First-principles data

Q: What does transition-state theory on rev-vdW-DF2//r²SCAN+rVV10 give for the reaction Hf(OtBu)4 → C16H35HfO4* + H* (by C-H scission; Hf(OtBu)4 = tetrakis(tert-butoxo)hafnium) at a full inhibitor layer of pyridine (bound by pyridine → C5H4N* + ½ H2; 4.7 per nm²), less one molecule per cell, on clean tungsten (110) surface (supercell area 1.48 nm², p_gas = 10 Pa) (remark: not checked against measurements; the inhibitors move aside, over an unknown barrier; with estimated vibrations)?
A: The Arrhenius E_a of the reaction from the adsorbed state at 250 °C is 1.33 eV, the log10(k/s⁻¹) from the adsorbed state at 250 °C is -3.1, the log10 k_r (reverse reaction, k_r in s⁻¹) at 250 °C is 11.0 and the base-10 logarithm of the reactive sticking coefficient, 250 °C is -14.0.

Task: estimate the transition-state theory on HSE06-D3(BJ)//r²SCAN+rVV10 result for the reaction [C6H5S]* + Mo(CO)6 → [C6H5S]Mo(CO)5* + CO at a full inhibitor layer of benzenethiol (bound by PhSH + NH2* → C6H5S* + NH3; 3.4 per nm²) on amorphous Si₃N₄ surface with 4.3 NH₂ nm⁻² and 4.3 NH nm⁻² (supercell area 1.16 nm², p_gas = 10 Pa) (remark: not checked against measurements; an unconfirmed saddle; its edge-sharing tetrahedra may be unusually reactive; one patch of a glass that a learned potential made; the slab has a lower form; with estimated vibrations).
Answer: Arrhenius E_a of the reaction from the adsorbed state at 250 °C 2.85 eV, log10(k/s⁻¹) from the adsorbed state at 250 °C -15.2, log10 k_r (reverse reaction, k_r in s⁻¹) at 250 °C 4.8 and base-10 logarithm of the reactive sticking coefficient, 250 °C -27.9